Simulation summary

crystal; space group; case; theory; remark; a_iso(⁹¹Zr) [MHz]
ordered Hf0.5Zr0.5O2; Pc; vacancy–Sr defect pair (VO–SrHf), polar orthorhombic phase, Hf and Zr in alternate (001) planes, charge -1, spin 1/2, on the O site with 2 Hf and 1 Zr at a mean 2.11 Å, about C1 symmetry, nucleus: Zr with 7 O at 2.04 to 2.27 Å, 3.53 Å from the atom with the most spin; PBEsol on HSE06 geometries; "the isotropic part is numerically unsure by about 3 MHz; the isotropic part lacks core polarization"; -16.7
monoclinic zirconium dioxide; -; Ti–C defect pair (TiZr–CO), charge +1, spin 1/2, on the O site with 3 Zr at a mean 2.09 Å, about C1 symmetry, nucleus: Zr with 6 O at 2.04 to 2.28 Å and 1 C at 2.39 Å, 2.39 Å from the atom with the most spin; r²SCAN on HSE06 geometries; "hardly checked against measurements for such a metal; this charge is never the stable one; the isotropic part is numerically unsure by about 3 MHz; the isotropic part lacks core polarization; in a test radical the isotropic part was over 25% off the all-electron value"; -7.15
monoclinic hafnia; -; Zr–C defect pair (ZrHf–CO), charge +1, spin 1/2, on the O site with 3 Hf at a mean 2.08 Å, about C1 symmetry, nucleus: Zr with 6 O at 2.08 to 2.22 Å and 1 C at 2.14 Å, part of the defect, 2.14 Å from the atom with the most spin; r²SCAN on HSE06 geometries; "the isotropic part is numerically unsure by about 3 MHz; the isotropic part lacks core polarization; in a test radical the isotropic part was over 25% off the all-electron value"; -2.26
zircon (ZrSiO4); -; oxygen divacancy (VO–VO), charge -3, spin 1/2, about C1 symmetry, nucleus: Zr with 6 O at 2.13 to 2.72 Å and 1 Zr at 3.09 Å, 3.09 Å from the atom with the most spin; PBEsol on HSE06 geometries; "hardly checked against measurements for such a metal; much of the isotropic part may be the PAW potential's error; the isotropic part is numerically unsure by about 3 MHz; the orbital term is left out, and may be large; the isotropic part lacks core polarization"; -38.3